crystal	case	theory	shortest bond length from Hf to the ligand's carboxyl O [Å]	longest bond length from Hf to the ligand's carboxyl O [Å]	bond length from Hf to the ligand's alcohol OH [Å]	shortest bond length from Hf to hydroxide [Å]	longest bond length from Hf to hydroxide [Å]
aqueous [Hf(C6H5O7)(OH)3]²⁻	distorted octahedral, singlet, ligand bound by 1 alcohol OH and 2 carboxyl O, protonated at coordinated alcohol O; ligand, in any protonation state: citrate	B3LYP-D4/C-PCM with no outer waters	2.171	2.222	2.272	2.016	2.028